DFT results

Calculations on the reaction CF3C(O)2CHC(CF3)O* → hfac* + O* on Rh(111) (hfac: hexafluoroacetylacetonate) with r2SCAN+rVV10//rev-vdW-DF2 (remark: the same calculation in rev-vdW-DF2 missed its lab check; the slab's lower magnetic state isn't used) yield an energy barrier for the surface reaction from the adsorbed initial state of 0.31 eV.
With r2SCAN, we obtain for molecular N2 at an interstitial site in a-InGaZnO4 (N2 molecule with both N atoms unattached to metals, charge state 0) (remark: a learned potential made the glass) a N–N bond distance of 1.093 angstrom, a highest defect-mode frequency in the harmonic, fixed-host approximation of 2400 cm^-1 and a ⟨q_Bader⟩ of those N atoms of -0.03 e.
Calculations on the reactant complex for MoCl5 + Si(OH)(NH2)3 → Mo(OSi(NH2)3)Cl4 + HCl in the gas phase (doublet; second reactant: a molecular model of a silanol on nitride; surface modeled: silicon nitride) with ωB97X-D3(BJ) yield an entropy minus the summed entropies of the isolated reactants, all at 1 bar and 298 K of -171.3 J/(mol K), a Hirshfeld charge of the first reactant fragment of -0.16 e and a total spin population on the atoms of the first reactant of 1.00.
With CCSD(T)//PBE0-D3(BJ), we obtain for the gas-phase reaction SiF3(OEt) → SiF3(OH) + C2H4 (remark: not checked against measurements) a reaction enthalpy change, ΔH_rxn (298 K) of 51.7 kJ mol⁻¹.
With ωB97M(2) with measured sublimation enthalpies and rev-vdW-DF2's formation energy of the solid, we obtain for the reaction RhCp(CO)2(g) + 3/2 SiH2Cl2(g) → RhSi(s) + CpH(g) + 1/2 SiCl2(g) + 2 CO(g) + 2 HCl(g) (remark: the same calculation in ωB97M-V missed its lab check) a reaction enthalpy at 298 K of 1.57 eV.
Calculations on an O atom (bonded to 2 In and 1 Ga; 2.75 Å from the defect) at an O vacancy holding one H (charge +1; as H on metal; the missing O was bonded to 2 Ga and 1 Zn; nearest metals Ga at 1.8 Å, Zn at 1.9 Å, Ga at 2.6 Å, Ga at 2.7 Å and Ga at 3.7 Å) in amorphous mixed oxide of indium, gallium and zinc in the atomic proportions 2:1:1 with r2SCAN (remark: such values missed their lab check; a learned potential made the glass) yield a ¹⁷O quadrupolar coupling constant C_Q of 5.26 MHz and a quadrupolar asymmetry of 0.11.
With one-shot HSE06 on r2SCAN+rVV10 orbitals and geometries, we obtain for an unsupported (110) nanosheet of 10 cation layers taken from cubic rock-salt AlN (Fm-3m) (uncovered surfaces) (remark: not checked against measurements; the k-mesh can miss a band edge) a VBM depth below the mean vacuum level of the two faces of 5.38 eV, an EA (average of both surfaces) of 2.96 eV and a calculated bandgap (counting any surface states) of 2.42 eV.
Calculations on NiI2 adsorbed on Ni/Si-terminated NiSi(111) with RPBE//rev-vdW-DF2 (remark: the same calculation in rev-vdW-DF2 missed its lab check; some starts fell apart, so it may be short-lived) yield an adsorbate binding energy (negative = attractive) of -2.93 eV and a ΔEf (vs. Ni(s), HI(g), H2(g)) of -2.54 eV.
With RPBE//r2SCAN+rVV10, we obtain for the removal of one surface atom as HfF4(g) on fluorine-modified amorphous HfO2 (bare starting surface, 5.0 substitutions/nm², each replacing one O with 2 F) (1.20 nm² surface cell) (remark: not checked against measurements; a rebuilt layer, which a real surface needn't reach; an upper bound; one patch of a glass that a learned potential made) a removal energy at the easiest site found, with any ligands taken from the surface of 1.10 eV.
With HSE06-D3(BJ)//r2SCAN+rVV10, we obtain for the reaction Ti* + HCOOH(g) → Ti(HCOO)* + H* (on O) at a top Ti atom (originally bonded to 5 O) on bare rutile-phase TiO2(110) slab (1.15 nm² surface cell) (remark: not checked against measurements; sensitive to the slab's thickness) a reaction energy for uptake of the ligand of -2.14 eV.
Calculations on Ca on Mg's site in MgO (space group Fm-3m) (neutral) with HSE06 yield a shortest Ca–O distance around Ca (×6) of 2.21 angstrom and a Ca–O stretching force constant for the 6 nearest O neighbors of 5.2 eV/Å².
Calculations on the band of the antisymmetric N-H stretch of NH2 bonded to Si (the higher in wavenumber of 2 such; one mode per cell) at the reacting site after the step N-H* + MoO2Cl2 → N-MoO2Cl* + HCl on Si(100)-(2×1), with one NH2 and one H on each dimer, and every NH2 on the same side of the row (1.2 nm² cell) with PBEsol (remark: not checked against measurements; the product may have lower forms; rough, from few k-points) yield an in-plane IR intensity per cell (x + y) of 44 km/mol.
Calculations on a gain peak (mostly the antisymmetric C-H stretch of CH3 bonded to Si) in the infrared difference spectrum (after less before, reacting groups only, field normal to the surface, 20 cm-1 line width) of the step O-H* + SiMe3(NMe2) → O-SiMe3* + HNMe2 on 4H-SiC(0001), with one OH on each top Si atom (1.0 nm² cell) with r2SCAN+rVV10 (remark: not checked against measurements; an idealized termination; the product may have lower forms) yield an increase in infrared intensity per cell (equivalent single line of the same height) of 11 km/mol.
With optB88-vdW//rev-vdW-DF2, we obtain for the reaction CCHCHCHC(C)CC* → CCHCHCHCC* + C2* on Mo(321) (remark: the same calculation in rev-vdW-DF2 missed its lab check) an energy barrier for the surface reaction from the adsorbed initial state of 0.35 eV.
Calculations on an intermediate in the gas-phase exchange of ligands between IrF6 and BCl3 to give IrClF5 and BCl2F (quartet, whose only reacting bonds are the old Ir-F and the new B-F) with PW6B95-D3(BJ)//ωB97X-D3(BJ) (remark: not checked against measurements; strong spin-orbit coupling is left out) yield a H − H(separated reactants) at 298 K of 26.6 kJ mol⁻¹.
Calculations on SiCl2I2(ads) → SiCl2I(ads) + I(ads) on Si-terminated TaSi2(10-12) with r2SCAN+rVV10//rev-vdW-DF2 (remark: the same calculation in rev-vdW-DF2 missed its lab check) yield an energy barrier for the surface reaction from the adsorbed initial state of 0.22 eV and an Ea,app (from the gas-phase reactant) of -0.35 eV.
With r2SCAN-D4//ωB97X-D3(BJ), we obtain for gaseous Co(OH) (name: hydroxocobalt) (remark: not checked against measurements; not a one-electron transition, so may not be a spectrum's first strong band) a vertical ionization potential of 8.12 eV.
Calculations on the short-circuited MoSi2/o-Hf0.5Zr0.5O2/MoSi2 heterostructure (polar Pca2_1 phase, Si-terminated electrodes, all layers (001)-oriented) (8 cation planes thick, ordered alloy, tetragonal MoSi2 strained to fit the film, abrupt single-domain model, polarization counted from cubic fluorite) with spin-polarized r2SCAN+rVV10 on geometries relaxed without spin (remark: the same calculation in HSE06 missed its lab check) yield a Φn (P pointing away from the interface) of 1.53 eV, an electron Schottky barrier height with polarization pointing toward the interface of 2.23 eV, a hole injection barrier at the electrode from which the polarization points away of 3.10 eV and a hole barrier Φh at the interface with positive bound polarization charge of 2.40 eV.
With r2SCAN+rVV10, we obtain for the reaction O-H* + Ru(chd)(CO)3 → O-Ru(CO)3(chd·H)* (Ru(chd)(CO)3 = tricarbonyl(1,3-cyclohexadiene)ruthenium) at a full inhibitor layer of acetic acid (bound by AcOH + OH* → C2H3O2* + H2O; 3.4 per nm²), less one molecule per cell, on amorphous SiO2 with 4.1 OH per nm² (1.45 nm² cell) (remark: not checked against measurements; an unconfirmed saddle; one patch of a glass that a learned potential made; the slab has a lower form) a ΔE‡ relative to the separated reactants of 0.81 eV, an ETS − EIS, with the adsorbed state as initial state (IS) of 1.51 eV and a shift of the transition-state energy by the inhibitor, inhibited less uninhibited surface, each at its best site of 0.89 eV.
Calculations on the Si–N bond-breaking reaction of Si(NHSiH3)3-NH2 (a cluster representing silicon nitride) with HF and HCl in water (microsolvated by 3 additional H2O, c(preassociated etchant) = 1 mol/L, associative path) with PBE0-D3(BJ)/SMD//B3LYP-D4 (remark: this method missed its lab check; ωB97M-V's Si-N barriers are far below those from measured etch rates) yield a Gibbs free energy barrier at 25 °C (largest rise from the reactants or any preceding minimum) of 40.5 kJ mol⁻¹ and a log10(k_Eyring/s⁻¹) per bond at 25 °C with 1 mol/L pre-associated etchant of 5.7.
With HSE06-D3(BJ)//r2SCAN+rVV10, we obtain for the etch step NF3(g) → F (on 1 Ti) + NF2 (on 1 Ti), where the NF2 is held only through its F, with no bond from its N to the surface (NF3 breaking its N-F bond) on clean TiO2-terminated (001) surface of tetragonal SrTiO3 (1.21 nm² surface cell) (remark: not checked against measurements; a far lower form of the product probably exists; its electronic state is in doubt) a reverse activation energy of 0.80 eV.
Calculations on an In atom (bonded to 5 O; 2.83 Å from the defect) at an O vacancy (charge +2; the missing O was bonded to 4 In; nearest metals In at 2.3 Å, In at 2.4 Å, In at 2.4 Å, In at 2.8 Å and In at 3.4 Å) in amorphous mixed oxide of indium, gallium and zinc in the atomic proportions 10:1:1 with HSE06 on r2SCAN geometries (remark: such values missed their lab check, which had only other elements; a learned potential made the glass) yield a ¹¹⁵In nuclear quadrupole coupling constant (C_Q) of -444 MHz.
With r2SCAN, we obtain for an additional copper atom in the amorphous Y2O3 matrix (charge -1 e, most stable site in each amorphous cell, cell-averaged) (remark: this method missed its lab check; a learned potential made the glass; charge or spin leaves the guest in some cells) a nearest-neighbour distance from Cu of 1.88 angstrom.
With r2SCAN + Boltzmann transport with a constant mean free path, we obtain for hexagonal yttrium rhodium silicide YRh3Si2 (space group #191) (crystal structure from r2SCAN) (remark: this method missed its lab check; so anisotropic that a polycrystal's value can lie far from the mean) an ordinary low-field Hall coefficient RH for B ∥ a at 295 K (negative for electrons) of 0.122 ×10⁻¹⁰ m³/C, an ordinary part of the weak-field Hall coefficient at 295 K for H//c (RH < 0 if electron-like) of -11.1 ×10⁻¹⁰ m³/C and a directional mean of the ordinary Hall coefficient for ωcτ ≪ 1 at 295 K (RH < 0 for electrons) of -3.60 ×10⁻¹⁰ m³/C.